## strained Si(111) (−3%) functionalized with ⅔ monolayer of Cl and ⅓ monolayer of H
Our DFT code (LDA) results
E_graft: -0.472 eV per site

## CN/NC/P-terminated 3C-SiC(111) (1:1:1 site ratio, C face, ε = −1%)
VASP (PBE) results
E_graft: 0.638 eV per site
ionisation potential I_p: 9.85 eV
electron affinity energy: 8.56 eV

## ⅔ P + ⅓ Cl on Ge(111) at +1.2% strain
Our DFT code (LDA) results
E_graft: 0.390 eV per site
ionisation potential I_p: 5.84 eV
electron affinity energy: 5.84 eV

## (111) surface of diamond strained by −2.5% and fully terminated with equal numbers of chlorine, fluorine and hydrogen atoms
Our DFT code (LDA) results
E_graft: 0.825 eV per site
ionisation potential I_p: 6.10 eV
electron affinity energy: 1.96 eV

## (111) diamond face strained by −2% with hydrogen on two thirds of its sites and OH on the rest
PBEsol results
E_graft: 0.311 eV per site